DFT results

Task: estimate the BEEF-vdW on rescaled rev-vdW-DF2 geometries result for the Si-terminated ZrSi2(021) surface with one Si atom at 0.4 Å depth replaced by Pt (axes c < a < b, Pt relaxes off the site) (remark: the same calculation in rev-vdW-DF2 missed its lab check on pure metals).
Answer: substitution energy (Pt taken from solid Pt, Si returned to solid Si) -1.11 eV and segregation energy (from the like site 5.3 Å deep, negative if this site is favored) -1.05 eV

Q: What does RPBE on rescaled rev-vdW-DF2 geometries give for Ta in place of one Al atom in the top plane of the Al(111) surface (remark: the same calculation in rev-vdW-DF2 missed its lab check on pure metals)?
A: The substitution energy (Ta taken from solid Ta, Al returned to solid Al) is -0.03 eV and the segregation energy (from the like site 4.7 Å deep, negative if this site is favored) is 0.80 eV.

Q: What does rev-vdW-DF2 give for substitutional Br at a site 1.2 Å below the Rh(110) surface (Br displaced from the lattice site after relaxation) (remark: this method missed its lab check on pure metals)?
A: The substitution energy (Br taken from gaseous HBr minus ½ H2, Rh returned to solid Rh) is -0.66 eV and the segregation energy (from the like site 5.2 Å deep, negative if this site is favored) is -3.66 eV.

Task: estimate the DFT (r2SCAN) result for Cu on Ta's site in amorphous Ta40W35Si25 (mean over sites) (remark: not checked against measurements; a learned potential made the glass; only 2 sites gave a value).
Answer: substitution energy (against bulk Cu and bulk Ta) 1.08 eV

Task: estimate the PBEsol on r2SCAN geometries result for W-site Cu in amorphous Ni55W45 (mean of the per-site values) (remark: not checked against measurements; a learned potential made the glass; only 1 site gave a value).
Answer: substitution energy (against bulk Cu and bulk W) 0.67 eV

Q: What does r2SCAN+rVV10 on rescaled rev-vdW-DF2 geometries give for the Al-terminated Al3Ti(110) surface with one Al atom at 5.4 Å depth replaced by Hf (remark: the same calculation in rev-vdW-DF2 missed its lab check on pure metals)?
A: The substitution energy (Hf taken from solid Hf, Al returned to solid Al) is 1.26 eV.

Task: estimate the RPBE on rescaled rev-vdW-DF2 geometries result for the Sc-terminated ScSi(010) surface with one Sc atom at 2.6 Å depth replaced by Br (axes c < a < b, Br relaxes off the site) (remark: the same calculation in rev-vdW-DF2 missed its lab check on pure metals; run without spin, though it may be magnetic).
Answer: substitution energy (Br taken from gaseous HBr minus ½ H2, Sc returned to solid Sc) 4.11 eV

Q: What does r2SCAN+rVV10 on rescaled rev-vdW-DF2 geometries give for C in place of one Nb atom 4.6 Å below the Nb(110) surface (C relaxes off the site) (remark: the same calculation in rev-vdW-DF2 missed its lab check on pure metals)?
A: The substitution energy (C taken from gaseous CH4 minus 2 H2, Nb returned to solid Nb) is 3.13 eV.